Computed values

compound, case, method, remark, result
"hydroxylated monoclinic ZrO2(-111), with 4.5 bridging OH per nm², carrying the product of O-H* + MoO2Cl2 → O-MoO2Cl* + HCl", "reaction MoO2Cl* + H2 → (MoO2Cl·H2)* (with its H-H bond parted), 1.33 nm² periodic slab, gas held at 10 Pa", transition-state theory on r2SCAN+rVV10, not checked against measurements; the precursor's own reaction is doubtful; with estimated vibrations, log10 of the prefactor of the reaction from the adsorbed state in s⁻¹ (250 °C) 11.7; log10 of the rate constant of the reaction from the adsorbed state in s⁻¹ (250 °C) -6.0
"Hf0.5Zr0.5O2:Ti (Pca2₁, Ti on 6.25% of cation sites)", "(111) layer biaxially strained by +2%, one Hf15Zr15Ti2O64 quasirandom cell, no configurational averaging", HSE06 on r2SCAN+rVV10 geometries, not checked against measurements, calculated band gap (counting any defect levels) 4.68 eV